First-principles data

According to transition-state theory on optB88-vdW//r²SCAN+rVV10, bis(acetylacetonato)dicarbonylruthenium adsorbed on a full inhibitor layer of acetylacetone (enol) (bound by Hacac → C5H7O2* + ½ H2; 2.5 per nm²) on clean ruthenium (0001) surface (simulation cell cross-section 1.57 nm²) (remark: not checked against measurements; the adsorbed precursor has a lower state, perhaps behind a barrier; the inhibitors move aside, over an unknown barrier; with estimated vibrations) has an Arrhenius E_des for intact molecular desorption at 250 °C of 1.03 eV, a log10 of the rate constant for non-dissociative desorption in s⁻¹ at 150 °C of 8.1, a log10 of the rate constant for non-dissociative desorption in s⁻¹ at 250 °C of 10.5 and a log10 of the rate constant for non-dissociative desorption in s⁻¹ at 350 °C of 12.1. According to transition-state theory on optB88-vdW//r²SCAN+rVV10, (1,3-cyclohexadiene)(p-cymene)ruthenium adsorbed on TiN(111) capped by 1 ML O in the next-layer N positions, with one in three O bearing H (simulation cell cross-section 0.93 nm²) (remark: not checked against measurements; crowded by its periodic images) has an Arrhenius E_des for intact molecular desorption at 250 °C of 1.41 eV, a log10 of the rate constant for non-dissociative desorption in s⁻¹ at 150 °C of 1.6, a log10 of the rate constant for non-dissociative desorption in s⁻¹ at 250 °C of 4.8, a log10 of the rate constant for non-dissociative desorption in s⁻¹ at 350 °C of 7.0 and a log10 of the rate constant for non-dissociative desorption in s⁻¹ at 450 °C of 8.5. According to transition-state theory on optB88-vdW//r²SCAN+rVV10, tricarbonyl(trimethylenemethane)ruthenium adsorbed on a full inhibitor layer of (dimethylamino)dimethyl(octyl)silane (bound by SiMe2(nOct)(NMe2) + H* → SiC10H23* + C2H7N; 2.8 per nm²) on amorphous SiO2 with 4.1×10¹⁴ OH/cm² (simulation cell cross-section 1.45 nm²) (remark: not checked against measurements; one patch of a glass that a learned potential made; the slab has a lower form; with estimated vibrations) has an Arrhenius E_des for intact molecular desorption at 250 °C of 0.94 eV, a log10 of the rate constant for non-dissociative desorption in s⁻¹ at 150 °C of 6.4, a log10 of the rate constant for non-dissociative desorption in s⁻¹ at 250 °C of 8.5 and a log10 of the rate constant for non-dissociative desorption in s⁻¹ at 350 °C of 10.0. At the transition-state theory on optB88-vdW//r²SCAN+rVV10 level, bis(tert-butylimido)bis(dimethylamido)molybdenum adsorbed on a full inhibitor layer of aniline (bound by aniline → C6H6N* + ½ H2; 2.7 per nm²) on bare W(110) (1.48 nm² cell) (remark: not checked against measurements; with estimated vibrations) shows an Arrhenius E_des for intact molecular desorption at 250 °C of 1.17 eV, a log10 of the rate constant for non-dissociative desorption in s⁻¹ at 150 °C of 5.8, a log10 of the rate constant for non-dissociative desorption in s⁻¹ at 250 °C of 8.5 and a log10 of the rate constant for non-dissociative desorption in s⁻¹ at 350 °C of 10.3. According to transition-state theory on r²SCAN+rVV10, Mo(CO)6 adsorbed on a full inhibitor layer of N,N-dimethylaniline (bound by PhNMe2 → C8H10N* + ½ H2; 2.0 per nm²), less one molecule per cell, on clean molybdenum (110) surface (simulation cell cross-section 1.54 nm²) (remark: not checked against measurements; the adsorbed molecule has taken so much charge that it has all but reacted; with estimated vibrations) has an Arrhenius E_des for intact molecular desorption at 250 °C of 5.64 eV, a log10 of the frequency factor for molecular desorption in s⁻¹ at 250 °C of 20.5, a log10 of the rate constant for non-dissociative desorption in s⁻¹ at 150 °C of -46.7, a log10 of the rate constant for non-dissociative desorption in s⁻¹ at 250 °C of -33.8 and a log10 of the rate constant for non-dissociative desorption in s⁻¹ at 350 °C of -25.1. At the transition-state theory on optB88-vdW//r²SCAN+rVV10 level, tricarbonyl(trimethylenemethane)ruthenium adsorbed on a full inhibitor layer of aniline (bound by aniline → aniline*; 3.3 per nm²) on amorphous HfO2 surface with 6.7 F atoms per nm² (simulation cell cross-section 1.19 nm²) (remark: not checked against measurements; one patch of a glass that a learned potential made; the slab has a lower form; with estimated vibrations) shows an Arrhenius E_des for intact molecular desorption at 250 °C of 0.66 eV, a log10 of the rate constant for non-dissociative desorption in s⁻¹ at 150 °C of 9.7, a log10 of the rate constant for non-dissociative desorption in s⁻¹ at 250 °C of 11.2 and a log10 of the rate constant for non-dissociative desorption in s⁻¹ at 350 °C of 12.2. According to transition-state theory on optB88-vdW//r²SCAN+rVV10, MoCl5 adsorbed on a full inhibitor layer of ethanol (bound by EtOH → C2H5O* + ½ H2; 5.4 per nm²) on clean cobalt (0001) surface (simulation cell cross-section 1.47 nm²) (remark: not checked against measurements; it binds more strongly between the inhibitors; the adsorbed precursor is ionized, so this holds only at about one per cell; with estimated vibrations) has an Arrhenius E_des for intact molecular desorption at 400 °C of 1.59 eV, a log10 of the rate constant for non-dissociative desorption in s⁻¹ at 250 °C of 1.5, a log10 of the rate constant for non-dissociative desorption in s⁻¹ at 400 °C of 4.9 and a log10 of the rate constant for non-dissociative desorption in s⁻¹ at 550 °C of 7.1. At the transition-state theory on optB88-vdW//r²SCAN+rVV10 level, H2 adsorbed on amorphous WO3 with 4.1 OH per nm² (a model of tungsten's native oxide), carrying the product of O-H* + Ru(C6H6)(chd) → O-Ru(C6H6)(chd·H)* (simulation cell cross-section 1.46 nm²) (remark: not checked against measurements; one patch of a glass that a learned potential made) shows an Arrhenius E_des for intact molecular desorption at 250 °C of 0.03 eV, a log10 of the rate constant for non-dissociative desorption in s⁻¹ at 150 °C of 11.7, a log10 of the rate constant for non-dissociative desorption in s⁻¹ at 250 °C of 11.8, a log10 of the rate constant for non-dissociative desorption in s⁻¹ at 350 °C of 11.9 and a log10 of the rate constant for non-dissociative desorption in s⁻¹ at 450 °C of 11.9. At the transition-state theory on r²SCAN+rVV10 level, tricarbonyl(trimethylenemethane)ruthenium adsorbed on bare Cu(111) (0.88 nm² cell) (remark: a lower, reacted state exists) shows an Arrhenius E_des for intact molecular desorption at 250 °C of 0.67 eV, a log10 of the frequency factor for molecular desorption in s⁻¹ at 250 °C of 18.4, a log10 of the rate constant for non-dissociative desorption in s⁻¹ at 150 °C of 10.4, a log10 of the rate constant for non-dissociative desorption in s⁻¹ at 250 °C of 11.9 and a log10 of the rate constant for non-dissociative desorption in s⁻¹ at 350 °C of 12.9. According to transition-state theory on HSE06-D3(BJ)//r²SCAN+rVV10, MoCl5 adsorbed on a full inhibitor layer of ethanol (bound by EtOH + OH* → C2H5O* + H2O; 4.5 per nm²) on hydroxylated monoclinic ZrO2(-111), with 4.5 bridging OH per nm² (1.33 nm² cell) (remark: not checked against measurements; with estimated vibrations) has an Arrhenius E_des for intact molecular desorption at 400 °C of 0.66 eV, a log10 of the rate constant for non-dissociative desorption in s⁻¹ at 250 °C of 10.2, a log10 of the rate constant for non-dissociative desorption in s⁻¹ at 400 °C of 11.6 and a log10 of the rate constant for non-dissociative desorption in s⁻¹ at 550 °C of 12.5. At the transition-state theory on r²SCAN+rVV10 level, MoCl5 adsorbed on a full inhibitor layer of aniline (bound by aniline + OH* → C6H6N* + H2O; 4.9 per nm²), less one molecule per cell, on ZnO(0001) (wurtzite, hydroxylated, bridging OH 5.6/nm²) (simulation cell cross-section 1.44 nm²) (remark: not checked against measurements; the adsorbed precursor is ionized, so this holds only at about one per cell; the polar slab has an unscreened field; with estimated vibrations) shows an Arrhenius E_des for intact molecular desorption at 400 °C of 0.82 eV, a log10 of the frequency factor for molecular desorption in s⁻¹ at 400 °C of 16.5, a log10 of the rate constant for non-dissociative desorption in s⁻¹ at 250 °C of 8.6, a log10 of the rate constant for non-dissociative desorption in s⁻¹ at 400 °C of 10.4 and a log10 of the rate constant for non-dissociative desorption in s⁻¹ at 550 °C of 11.5. According to transition-state theory on r²SCAN+rVV10, MoF6 adsorbed on GaN(0001) surface terminated by OH on three quarters of the top Ga and by H2O on the remaining quarter (simulation cell cross-section 1.05 nm²) (remark: not checked against measurements; includes a surface proton's move; the polar slab has an unscreened field; the slab has a lower form) has an Arrhenius E_des for intact molecular desorption at 250 °C of 1.68 eV, a log10 of the frequency factor for molecular desorption in s⁻¹ at 250 °C of 19.0, a log10 of the rate constant for non-dissociative desorption in s⁻¹ at 150 °C of -1.0, a log10 of the rate constant for non-dissociative desorption in s⁻¹ at 250 °C of 2.9, a log10 of the rate constant for non-dissociative desorption in s⁻¹ at 350 °C of 5.4 and a log10 of the rate constant for non-dissociative desorption in s⁻¹ at 450 °C of 7.3.